At the GGA-PBE level, HfTiN2 in P-6m2 shows a density of states within about 0.2 eV of the Fermi level of 0.276 states/eV per atom, a mean Fermi velocity of 4.834 10⁵ m/s, a shear modulus (Hill average) of 148.5 GPa, a Young's modulus (Hill average) of 374.4 GPa, an elastic constant C11 of 513.4 GPa and an elastic constant C12 of 147.8 GPa.
According to rev-vdW-DF2, a (001)-oriented slab of NiGe (thickness ~9 Å, Al replacing the outermost Ge atoms) (remark: doubtful) has a density of states within about 0.2 eV of the Fermi level of 0.407 states/eV per atom.
At the PBE+SOC level, a (001)-oriented slab of WSi2 (thickness: approx. 12 Å) shows a density of states within about 0.2 eV of the Fermi level of 0.550 states/eV per atom.
At the GGA-PBE level, a two-dimensional (2D) nanosheet of TaAsCl in R3m (1 ML) shows a density of states within about 0.2 eV of the Fermi level of 0.491 states/eV per atom.
According to LDA (VWN), a (001)-oriented NbPS surface in Immm (thickness t = 17.9 Å) has a density of states within about 0.2 eV of the Fermi level of 0.432 states/eV per atom.
According to LDA, a (0001)-oriented Mg3Au surface in P6_3/mmc (thickness t = 12.9 Å) has a density of states within about 0.2 eV of the Fermi level of 0.317 states/eV per atom.
According to GGA-PBE, the (010) surface of Ni2GeSi in Pmc21 (16.9 Å film) has a density of states within about 0.2 eV of the Fermi level of 0.436 states/eV per atom.
According to r²SCAN+SOC, a (10-11)-oriented slab of ThCu2 (thickness: approx. 10 Å) has a density of states within about 0.2 eV of the Fermi level of 0.758 states/eV per atom.
According to GGA-PBEsol, a (100)-oriented GaSb surface in I-4m2 (thickness t = 8.3 Å) has a density of states within about 0.2 eV of the Fermi level of 0.378 states/eV per atom.
At the GGA-PBE level, a (100)-oriented Nb2CN surface in Imm2 (thickness t = 6.0 Å) (remark: doubtful: the average over energy may be far from the value at the Fermi level itself, and can even change the other way) shows a density of states within about 0.2 eV of the Fermi level of 0.694 states/eV per atom.
At the GGA-PBE level, a (001)-oriented B1 YAs surface (thickness t = 14.6 Å) shows a density of states within about 0.2 eV of the Fermi level of 0.096 states/eV per atom.
According to PW91, a (110)-oriented Fe surface in Fm-3m (thickness t = 8.4 Å) (remark: doubtful) has a density of states within about 0.2 eV of the Fermi level of 2.096 states/eV per atom.
At the LDA level, PtAl in P4/mmm shows a density of states within about 0.2 eV of the Fermi level of 0.341 states/eV per atom and a mean Fermi velocity of 9.114 10⁵ m/s.
At the GGA-PBEsol level, rhombohedral Bi in R-3m shows a density of states within about 0.2 eV of the Fermi level of 0.096 states/eV per atom.
According to revPBE, a (001)-oriented slab of In2Sn (t_film ≈ 7 Å, surface ∥ parent {110}_tet) has a density of states within about 0.2 eV of the Fermi level of 0.479 states/eV per atom.
At the r²SCAN level, a (001)-oriented fcc Ir surface in Fm-3m (thickness t = 3.8 Å) shows a density of states within about 0.2 eV of the Fermi level of 1.779 states/eV per atom.
At the GGA-PBEsol level, the (100) surface of In2GaNSb2 in I-4m2 (6.1 Å film) shows a density of states within about 0.2 eV of the Fermi level of 0.207 states/eV per atom.
At the GGA-PBEsol level, a (0001) film of Co (about 10 Å thick, with Ir for the outermost Co) shows a density of states within about 0.2 eV of the Fermi level of 1.100 states/eV per atom, a spin polarisation near the Fermi level of -31.91 % and a largest spin moment on one atom of 1.793 μB.
According to WC, a (010)-oriented InPb surface in C2/m (thickness t = 13.7 Å) has a density of states within about 0.2 eV of the Fermi level of 0.527 states/eV per atom.
At the LDA level, a (100)-oriented slab of AgAl3 (around 10 Å thick, {111} surface in the parent cubic setting, substitutional Sn on the outermost Al sites) (remark: doubtful) shows a density of states within about 0.2 eV of the Fermi level of 0.402 states/eV per atom.
At the GGA-PBE level, BiInAsSb in R3m shows a density of states within about 0.2 eV of the Fermi level of 0.620 states/eV per atom.
At the GGA-PBE level, the (010) surface of LaPt2GeSi in Pmm2 (15.1 Å film) shows a density of states within about 0.2 eV of the Fermi level of 0.504 states/eV per atom.
At the GGA-PBE level, the (110) surface of VMoNi4 in C2/m (7.4 Å film) shows a density of states within about 0.2 eV of the Fermi level of 1.087 states/eV per atom.
According to WC, a (001)-oriented Rh surface in Fm-3m (thickness t = 5.7 Å) has a density of states within about 0.2 eV of the Fermi level of 1.587 states/eV per atom.